Relaxed structures from a DFT study of CHOH adsorbed on Ir(111) precovered with 3.1 acac per nm²

They can include metastable forms and reference structures, such as a clean host or a free molecule. Learned potentials proposed many of the starting structures, and made any amorphous part.

A slab (C25H35Ir150O10), relaxed in rev-vdW-DF2 with the first 100 atoms held:
220
Lattice="13.643 0 0 -6.8215 11.8152 0 0 0 30" pbc="T T F"
Ir 1.364 0.788 6
Ir 4.093 0.788 6
Ir 6.821 0.788 6
Ir 9.55 0.788 6
Ir 12.279 0.788 6
Ir 0 3.151 6
Ir 2.729 3.151 6
Ir 5.457 3.151 6
Ir 8.186 3.151 6
Ir 10.914 3.151 6
Ir -1.364 5.514 6
Ir 1.364 5.514 6
Ir 4.093 5.514 6
Ir 6.822 5.514 6
Ir 9.55 5.514 6
Ir -2.729 7.877 6
Ir 0 7.877 6
Ir 2.729 7.877 6
Ir 5.457 7.877 6
Ir 8.186 7.877 6
Ir -4.093 10.24 6
Ir -1.364 10.24 6
Ir 1.364 10.24 6
Ir 4.093 10.24 6
Ir 6.822 10.24 6
Ir 0 0 8.228
Ir 2.729 0 8.228
Ir 5.457 0 8.228
Ir 8.186 0 8.228
Ir 10.914 0 8.228
Ir -1.364 2.363 8.228
Ir 1.364 2.363 8.228
Ir 4.093 2.363 8.228
Ir 6.822 2.363 8.228
Ir 9.55 2.363 8.228
Ir -2.729 4.726 8.228
Ir 0 4.726 8.228
Ir 2.729 4.726 8.228
Ir 5.457 4.726 8.228
Ir 8.186 4.726 8.228
Ir -4.093 7.089 8.228
Ir -1.364 7.089 8.228
Ir 1.364 7.089 8.228
Ir 4.093 7.089 8.228
Ir 6.821 7.089 8.228
Ir -5.457 9.452 8.228
Ir -2.729 9.452 8.228
Ir 0 9.452 8.228
Ir 2.729 9.452 8.228
Ir 5.457 9.452 8.228
Ir 0 1.575 10.456
Ir 2.729 1.575 10.456
Ir 5.457 1.575 10.456
Ir 8.186 1.575 10.456
Ir 10.914 1.575 10.456
Ir -1.364 3.938 10.456
Ir 1.364 3.938 10.456
Ir 4.093 3.938 10.456
Ir 6.822 3.938 10.456
Ir 9.55 3.938 10.456
Ir -2.729 6.301 10.456
Ir 0 6.301 10.456
Ir 2.729 6.301 10.456
Ir 5.457 6.301 10.456
Ir 8.186 6.301 10.456
Ir -4.093 8.665 10.456
Ir -1.364 8.665 10.456
Ir 1.364 8.665 10.456
Ir 4.093 8.665 10.456
Ir 6.821 8.665 10.456
Ir -5.457 11.027 10.456
Ir -2.729 11.027 10.456
Ir 0 11.027 10.456
Ir 2.729 11.027 10.456
Ir 5.457 11.027 10.456
Ir 1.364 0.788 12.684
Ir 4.093 0.788 12.684
Ir 6.821 0.788 12.684
Ir 9.55 0.788 12.684
Ir 12.279 0.788 12.684
Ir 0 3.151 12.684
Ir 2.729 3.151 12.684
Ir 5.457 3.151 12.684
Ir 8.186 3.151 12.684
Ir 10.914 3.151 12.684
Ir -1.364 5.514 12.684
Ir 1.364 5.514 12.684
Ir 4.093 5.514 12.684
Ir 6.822 5.514 12.684
Ir 9.55 5.514 12.684
Ir -2.729 7.877 12.684
Ir 0 7.877 12.684
Ir 2.729 7.877 12.684
Ir 5.457 7.877 12.684
Ir 8.186 7.877 12.684
Ir -4.093 10.24 12.684
Ir -1.364 10.24 12.684
Ir 1.364 10.24 12.684
Ir 4.093 10.24 12.684
Ir 6.822 10.24 12.684
Ir 0.003 0.004 14.911
Ir 2.73 0 14.907
Ir 8.189 0.01 14.89
Ir 10.918 0.008 14.903
Ir 1.373 2.399 14.933
Ir 4.102 2.38 14.897
Ir 6.827 2.363 14.896
Ir 9.548 2.368 14.895
Ir 12.262 2.37 14.931
Ir -0.028 4.716 14.947
Ir 2.729 4.734 14.947
Ir 5.456 4.727 14.896
Ir 8.162 4.724 14.931
Ir -2.736 4.757 14.939
Ir -1.381 7.105 14.938
Ir 1.354 7.081 14.9
Ir 4.077 7.078 14.894
Ir 6.821 7.105 14.922
Ir 9.525 7.076 14.937
Ir -0.008 9.442 14.894
Ir 2.714 9.441 14.881
Ir -5.467 9.468 14.922
Ir -2.738 9.451 14.9
Ir 5.463 9.461 14.903
Ir -1.375 11.803 14.898
Ir 4.09 8.673 17.028
Ir 2.717 10.973 17.049
Ir 5.469 1.516 17.062
Ir 10.93 1.501 17.092
Ir 0.024 1.603 17.06
Ir 2.776 1.575 17.078
Ir 6.825 3.843 17.077
Ir -1.4 3.912 17.149
Ir 9.54 3.936 17.089
Ir -2.741 6.34 17.133
Ir -0.01 6.298 17.089
Ir 2.781 6.322 17.094
Ir 5.451 6.313 17.087
Ir 8.153 6.285 17.125
Ir -4.104 8.674 17.09
Ir -1.299 8.71 17.084
Ir 6.823 8.679 17.119
Ir 0.048 11.038 17.055
Ir 5.461 11.019 17.14
Ir -5.423 11.065 17.101
Ir 8.237 1.557 17.197
Ir 1.38 3.932 17.165
Ir 4.141 3.927 17.213
Ir 1.385 8.625 17.205
Ir -2.716 11.002 17.224
O 6.355 3.66 19.049
O 10.422 1.313 19.064
C 9.193 1.954 19.13
C 9.472 3.488 19.127
C 5.138 4.325 19.136
C 5.443 5.851 19.123
C 0.323 6.555 19.132
O 2.678 6.873 19.078
C 1.49 7.584 19.139
C -3.759 8.917 19.133
O -1.405 9.204 19.06
C -2.58 9.939 19.141
O 7.848 6.231 19.242
O -1.77 3.905 19.276
O 1.192 4.277 19.274
O -2.893 6.64 19.259
O 6.552 8.745 19.28
C 5.634 10.972 19.301
O -5.619 11.294 19.251
C -6.773 11.752 19.538
H 8.642 4.009 19.627
H 4.631 6.393 19.632
H -0.554 6.992 19.63
H -4.637 9.347 19.639
H 4.763 11.483 19.726
C 10.753 3.774 19.827
C 0.731 5.302 19.827
C 6.738 6.094 19.811
C -3.337 7.67 19.821
C 5.747 9.587 19.767
H 8.193 0.325 20.119
H 4.088 2.73 20.137
H 2.261 9.357 20.097
H -1.672 11.617 20.138
H 12.644 1.683 20.239
H 0.796 1.856 20.167
C 8.329 1.408 20.254
H 7.348 1.901 20.258
C 4.301 3.798 20.287
C 1.471 8.611 20.258
H 0.5 9.123 20.28
C -2.535 10.949 20.275
H -3.457 11.544 20.301
C -0.038 1.175 20.386
H 3.352 4.343 20.355
H 4.338 8.273 20.7
C 4.947 9.152 20.964
H 8.822 1.575 21.232
H 4.853 3.911 21.24
H 1.647 8.116 21.234
H -2.416 10.428 21.246
C 10.736 3.82 21.329
C 0.676 5.273 21.329
C 6.775 6.048 21.314
C -3.341 7.659 21.325
H 4.291 9.95 21.333
H 0.029 0.86 21.447
H 7 5.006 21.604
H 10.701 2.779 21.697
H 0.682 4.241 21.703
H -2.006 4.301 21.726
H 9.829 4.321 21.695
H -0.198 5.824 21.703
H 1.575 5.79 21.708
H -3.346 6.634 21.716
H 7.572 6.694 21.704
H -4.185 8.236 21.725
H -2.415 8.159 21.661
H 5.808 6.317 21.755
H 5.642 8.854 21.766
